{"compound": "Ca1 Cu2 Sn2 Zr1", "space_group": "No. 160", "system": "(11-20) slab, slab thickness = 6.7 Å", "method": "MACE-MPA-0 (machine-learned potential)", "surface formation energy [J/m2]": 1.06}
{"compound": "As2 Co1 Ni1", "space_group": "No. 58", "system": "(001) slab, slab thickness = 5.4 Å", "method": "CHGNet 0.3.0 (machine-learned potential)", "surface formation energy [J/m2]": 0.89}
{"compound": "CoNi3Si2", "space_group": "P21/m", "system": "(010) surface, 3.7 Å film", "method": "MACE-MPA-0 (machine-learned potential)", "surface formation energy [J/m2]": 2.01}
{"compound": "Ho1 Sb2 Sc1", "space_group": "No. 166", "system": "(11-20) slab, slab thickness = 4.2 Å", "method": "DFT-PBEsol", "surface formation energy [J/m2]": 0.80}
{"compound": "Au4 Mn1", "space_group": "No. 87", "system": "(110) slab, slab thickness = 13.6 Å", "method": "DFT (LDA)", "remark": "doubtful: it includes the strain energy of another functional's geometry", "surface formation energy [J/m2]": 2.04}
{"compound": "gamma-TiCu", "system": "(100) slab, slab thickness = 6.2 Å", "method": "PET-OMAD-S (machine-learned potential)", "surface formation energy [J/m2]": 2.29}
{"compound": "3R-LaCuO2", "system": "(11-20) slab, slab thickness = 5.7 Å", "method": "SevenNet-0 (machine-learned potential)", "surface formation energy [J/m2]": 0.70}
{"compound": "TaNbP2", "space_group": "Pc", "system": "(010) surface, 4.7 Å film", "method": "PET-OMat-S (machine-learned potential)", "surface formation energy [J/m2]": 2.00}